First-principles data

LAK on r2SCAN geometries run on a-InGaZnO4 model prepared by cooling at 270 K/ps, O atom (bonded to 2 Ga and 1 Zn; 3.69 Å from the defect) at interstitial H (charge +1; as a hydroxyl; nearest metals Ga at 2.5 Å, In at 2.7 Å, Zn at 3.0 Å, In at 3.2 Å and Ga at 3.6 Å) (remark: such values missed their lab check; a learned potential made the glass) finished: nuclear quadrupole coupling constant C_Q of ¹⁷O = 4.32 MHz